{"formula": "TiRhCoZn", "sg": "F-43m", "xc": "OFR2", "remark": "doubtful: it includes the strain energy of another functional's geometry", "formation energy per atom [eV atom⁻¹]": -0.55}
{"formula": "Sc2CF2", "sg": "#164", "xc": "vdW-DF3-opt1", "formation energy per atom [eV atom⁻¹]": -2.61}
{"formula": "calcium silver bismuth antimonide (Ca4Ag16BiSb3)", "sg": "#215", "xc": "r²SCAN", "formation energy per atom [eV atom⁻¹]": -0.23}
{"formula": "barium iron tin oxide (Ba3FeSn2O9)", "sg": "#164", "xc": "r²SCAN", "formation energy per atom [eV atom⁻¹]": -2.34}
{"formula": "cadmium tin sulfide (CdSn2S3)", "sg": "#44", "case": "freestanding sheet, layer number N = 1", "xc": "HSE06", "remark": "doubtful: it includes the strain energy of another functional's geometry", "formation energy per atom [eV atom⁻¹]": -0.45}
{"formula": "lutetium bismuth oxide (LuBiO3)", "sg": "#62", "xc": "r²SCAN", "formation energy per atom [eV atom⁻¹]": -2.54}
{"formula": "Ba2Mg4AgAuSi2", "sg": "#38", "xc": "r2SCAN+rVV10", "remark": "doubtful: it includes the strain energy of another functional's geometry", "formation energy per atom [eV atom⁻¹]": -0.43}
{"formula": "calcium scandium copper selenide (CaScCuSe3)", "sg": "#11", "xc": "r2SCAN+D3(BJ)", "formation energy per atom [eV atom⁻¹]": -1.67}
{"formula": "Fe8Co5Ni3", "sg": "P4mm", "xc": "PBEsol", "formation energy per atom [eV atom⁻¹]": 0.02}
{"formula": "Cu2CdGeSe2S2", "sg": "Fmm2", "xc": "SCAN+rVV10", "remark": "doubtful: it includes the strain energy of another functional's geometry", "formation energy per atom [eV atom⁻¹]": -0.44}
{"formula": "barium aluminum sulfide (BaAl2S4)", "sg": "#66", "xc": "PET-MAD-S 1.6 (machine-learned potential)", "formation energy per atom [eV atom⁻¹]": -1.77}
{"formula": "intermetallic BaPtZn3", "sg": "#107", "xc": "r²SCAN", "remark": "doubtful: it includes the strain energy of another functional's geometry", "formation energy per atom [eV atom⁻¹]": -0.44}
{"formula": "LiCdTi2Al2Ga2", "sg": "#42", "xc": "r²SCAN", "formation energy per atom [eV atom⁻¹]": -0.31}
{"formula": "intermetallic Au3InBi2", "sg": "#63", "xc": "r²SCAN", "formation energy per atom [eV atom⁻¹]": -0.11}
{"formula": "intermetallic MoCo2Al", "sg": "#123", "xc": "r²SCAN", "formation energy per atom [eV atom⁻¹]": -0.19}
{"formula": "indium sulfide (In2S3)", "sg": "#44", "xc": "r²SCAN", "formation energy per atom [eV atom⁻¹]": -0.74, "experimental value": "In2S3 (I41/amd): formation enthalpy = -82.8 kcal/mol (Knudsen mass spectrometry)"}
{"formula": "Cu4Zn2Si2TeSe7", "sg": "P1", "xc": "r²SCAN", "formation energy per atom [eV atom⁻¹]": -0.44}
{"formula": "sodium silver chloride (Na2AgCl3)", "sg": "#139", "xc": "AM05", "formation energy per atom [eV atom⁻¹]": -1.38}
{"formula": "intermetallic Zr2PdAl2", "sg": "#127", "xc": "PBEsol", "formation energy per atom [eV atom⁻¹]": -0.63}
{"formula": "intermetallic VMo2", "sg": "#139", "xc": "PBEsol", "formation energy per atom [eV atom⁻¹]": -0.13}
{"formula": "Lu5ScRu4Al2", "sg": "I4/mmm", "xc": "OFR2", "remark": "doubtful: it includes the strain energy of another functional's geometry", "formation energy per atom [eV atom⁻¹]": -0.48}
{"formula": "AgZnPS2O2", "sg": "#5", "xc": "PBEsol", "formation energy per atom [eV atom⁻¹]": -1.02}
{"formula": "zirconium nickel silicide (ZrNi6Si6)", "sg": "#191", "xc": "LAK", "remark": "doubtful: it includes the strain energy of another functional's geometry", "formation energy per atom [eV atom⁻¹]": -0.41}
{"formula": "La2YNi2B2N3", "sg": "I4/mmm", "xc": "PBEsol", "formation energy per atom [eV atom⁻¹]": -1.15}
{"formula": "chromium carbide (Cr23C6)", "sg": "#225", "xc": "MS0", "formation energy per atom [eV atom⁻¹]": 0.21, "experimental value": "formation enthalpy = -341 kJ/mol, or -0.122 eV/atom (298.15 K, oxygen-saturated carbide, third-law CO equilibrium)"}
{"formula": "MgHgZn2Te4", "sg": "I-4", "xc": "vdW-DF2", "remark": "doubtful: it includes the strain energy of another functional's geometry", "formation energy per atom [eV atom⁻¹]": -0.45}
{"formula": "cesium gold fluoride (CsAuF6)", "sg": "#166", "xc": "r2SCAN+rVV10", "formation energy per atom [eV atom⁻¹]": -1.74}
{"formula": "SnGe3C4", "sg": "#8", "xc": "HSE06", "remark": "doubtful: it includes the strain energy of another functional's geometry", "formation energy per atom [eV atom⁻¹]": 0.66}
{"formula": "niobium palladium silicide (NbPdSi)", "sg": "#62", "xc": "PET-OMAD-S (machine-learned potential)", "formation energy per atom [eV atom⁻¹]": -0.77}
{"formula": "intermetallic Pt4Ag5", "sg": "#139", "xc": "HSE06", "remark": "doubtful: it includes the strain energy of another functional's geometry", "formation energy per atom [eV atom⁻¹]": 0.00}
{"formula": "Sc4Rh2CoPd", "sg": "R-3m", "xc": "PBEsol", "formation energy per atom [eV atom⁻¹]": -0.80}
{"formula": "intermetallic LaRhCuZn", "sg": "#160", "xc": "HSE06", "remark": "doubtful: it includes the strain energy of another functional's geometry", "formation energy per atom [eV atom⁻¹]": -0.53}